Simulation summary

r²SCAN run on 5H-CaAlSi (space group P-6m2), Cd_Ca (site 3 of 3), sublattice concentration 1/15 finished: N(E) within ~0.4 eV of EF = 0.311 states/eV per atom